{"formula": "Li6FeV3P6O24", "sg": "P1, no. 1", "xc": "r2SCAN+U", "nearest neighbours (P–O) [Å]": 1.51, "nearest neighbours (Li–O) [Å]": 1.92, "nearest neighbours (V–O) [Å]": 1.93, "nearest neighbours (Fe–O) [Å]": 1.96}
{"formula": "Pd8BiSb2", "sg": "P-1", "xc": "DFT-r2SCAN", "elastic constant (C44) [GPa]": 36.2, "elastic constant (C55) [GPa]": 29.8, "elastic constant (C66) [GPa]": 37.8, "elastic constant (C14) [GPa]": -1.0, "elastic constant (C15) [GPa]": 9.1, "elastic constant (C16) [GPa]": 9.8}
{"formula": "Nb2PuO8", "sg": "C2/m, no. 12", "xc": "r2SCAN+U", "field gradient Vzz (Nb) [×10²¹ V/m²]": -6.81, "field gradient's asymmetry (Nb)": 0.96, "quadrupole coupling size (Nb) [MHz]": 52.7, "highest NQR line (Nb) [MHz]": 8.10}
{"formula": "Hf3InC", "sg": "Cmcm", "xc": "DFT-r2SCAN", "states at the Fermi level [per eV per atom]": 0.50}